First-principles data

Task: estimate the ωB97M-V//r2SCAN+rVV10 result for the reaction AlH3(NMe3) → AlH3* + NMe3 (AlH3(NMe3) = trihydrido(trimethylamine)aluminium) at a full inhibitor layer of (dimethylamino)trimethylsilane (bound by SiMe3(NMe2) + H* → SiC3H9* + C2H7N; 2.8 per nm²) on non-crystalline SiO2 with 4.1 surface OH groups per square nanometer (surface cell area 1.45 nm²) (remark: not checked against measurements; from a constrained structure, not a true saddle; one patch of a glass that a learned potential made; the products lie above the transition state; the slab has a lower form).
Answer: transition-state level, with the zero of energy at the separated reactants -0.01 eV and shift of the transition-state energy by the inhibitor, inhibited less uninhibited surface, each at its best site 0.25 eV

Task: estimate the optB88-vdW//r2SCAN+rVV10 result for the reaction HfCp(NMe2)3 → Hf(C5H5)(NMe2)2* + NMe2* (HfCp(NMe2)3 = (cyclopentadienyl)tris(dimethylamido)hafnium) at a full inhibitor layer of butanethiol (bound by BuSH → C4H9S* + ½ H2; 6.1 per nm²) on W(110) (clean surface) (surface cell area 1.48 nm²) (remark: not checked against measurements; from a constrained structure, not a true saddle).
Answer: transition-state level, with the zero of energy at the separated reactants 8.80 eV, ETS − EIS, with the adsorbed state as initial state (IS) 9.53 eV and shift of the transition-state energy by the inhibitor, inhibited less uninhibited surface, each at its best site 11.04 eV

Q: What does transition-state theory on r2SCAN+rVV10 give for bis(cyclopentadienyl)cobalt adsorbed on a full inhibitor layer of aniline (bound by aniline → C6H6N* + ½ H2; 1.9 per nm²), less one molecule per cell, on Ru(0001) (clean surface) (surface cell area 1.57 nm²) (remark: not checked against measurements; with estimated vibrations)?
A: The Ea(molecular desorption, 250 °C) in the Arrhenius rate law is 1.61 eV, the log10 A (s⁻¹), molecular desorption, 250 °C is 17.8, the base-10 logarithm of the rate constant for desorption of the intact molecule in s⁻¹ at 150 °C is -1.3, the base-10 logarithm of the rate constant for desorption of the intact molecule in s⁻¹ at 250 °C is 2.4 and the base-10 logarithm of the rate constant for desorption of the intact molecule in s⁻¹ at 350 °C is 4.8.

Task: estimate the transition-state theory on r2SCAN+rVV10 result for the reaction Ru(chd)(CO)3 → Ru(chd)(CO)2* + CO* (Ru(chd)(CO)3 = tricarbonyl(1,3-cyclohexadiene)ruthenium) at a full inhibitor layer of pyridine (bound by pyridine → C5H4N* + ½ H2; 4.7 per nm²), less one molecule per cell, on Cu(111) (clean surface) (10 Pa gas pressure, 1.48 nm² cell) (remark: not checked against measurements; an unconfirmed saddle; the inhibitors move aside, over an unknown barrier; the product can fall back, so it assumes a further step that takes 1 s; with estimated vibrations).
Answer: common logarithm of the net per-site reaction rate in s⁻¹ at 150 °C, competition from other reactions ignored -21.4, common logarithm of the net per-site reaction rate in s⁻¹ at 250 °C, competition from other reactions ignored -20.0 and common logarithm of the net per-site reaction rate in s⁻¹ at 350 °C, competition from other reactions ignored -19.1

Task: estimate the rev-vdW-DF2//r2SCAN+rVV10 result for the reaction 2 PC4H10O3* → PC4H10O2* + PC4H9O3* + HO* at a full inhibitor layer of butylphosphonic acid (bound by BuPO3H2 → PC4H10O3* + ½ H2; 5.6 per nm²) on clean TiN(100) (surface cell area 1.78 nm²) (remark: r2SCAN+rVV10 missed its lab check on layers' densities and losses; other bonds change too; the products may lie far above their lowest places).
Answer: reaction energy excluding product desorption 2.56 eV

Task: estimate the transition-state theory on optB88-vdW//r2SCAN+rVV10 result for the reaction HfCl4 → HfCl3* + Cl* at a full inhibitor layer of 1,3-dimethylimidazol-2-ylidene (bound by IMe + H* → C5H9N2*; 0.8 per nm²) on non-crystalline HfO2 with 6.7 surface OH groups per square nanometer (10 Pa gas pressure, 1.19 nm² cell) (remark: not checked against measurements; from a constrained structure, not a true saddle; no saddle was found; one patch of a glass that a learned potential made; with estimated vibrations).
Answer: lg(rf / s⁻¹) per site, reverse reaction excluded, T = 250 °C 4.1